Compound & Space group & Case & Functional & Remark & Result \\
\hline
rhombohedral CrN₅Ti₃V & R3m & (0001) in-plane biaxial strain of +1% & GGA-PBEsol & - & calculated bandgap 0.00 eV \\
cubic AuSbSn & F-43m & - & r²SCAN & doubtful & ΔE (vs. P-43m phase) 0.53 meV/atom \\
Mg6SeS2Te3 & P31m & +0.5% biaxial strain in the (0001) plane & HSE06 & - & calculated bandgap 2.47 eV \\
Ag2SnSe2Te & Cmc21 & - & MACE-MPA-0 (machine-learned potential) & - & volume 30.5 Å3/atom \\
orthorhombic AlBiS & Cmc2₁ & - & OFR2 & - & DOS near E_F (about ±0.2 eV) 0.141 states/eV per atom \\
monoclinic GaInS₂Se & Cm & - & PET-OMat-S (machine-learned potential) & - & bulk modulus 23 GPa \\
LaYCN2O2 & P3m1 & - & MS-B86bl & doubtful: the cell isn't fully relaxed & average electron effective mass 1.49 mₑ \\
triclinic CdHgSe₂Te₂Zn₂ & P1 & - & GGA-PBEsol & - & calculated direct gap E_g,dir 0.338 eV \\
tetragonal In₂Se₄SnZn & I-42m & - & SevenNet-0 (machine-learned potential) & - & softest optical mode frequency at q = 0 (negative if unstable) -35.63 cm-1 \\
orthorhombic BrI₅Ti₂ & Amm2 & (001) in-plane biaxial strain of +2% & HSE06+D3 & - & lattice parameter along the a axis 6.469 Å; unit-cell edge length b 13.03 Å; c-axis lattice parameter 7.123 Å; crystallographic density D_x 4.481 g/cm³; average nearest-neighbor distance 2.690 Å; minimum first-shell distance around Br 2.517 Å \\
tetragonal BaO₄Ru & I4₁/amd & - & SevenNet-l3i5 (machine-learned potential) & - & volume 19.7 Å3/atom \\
tetragonal Mo₅NbW₄ & P4/mmm & - & r²SCAN & - & volume 16.0 Å3/atom \\